Calculated properties

hexagonal SnS [#186] by DFT-HSE06 (remark: doubtful: it includes the strain energy of another functional's geometry) => energy difference ΔE with respect to the Imm2 phase 137.4 meV per atom
cubic NbMo [#221] by PBEsol+SOC (remark: doubtful: it includes the strain energy of another functional's geometry) => energy difference ΔE with respect to the Imm2 phase -28.67 meV per atom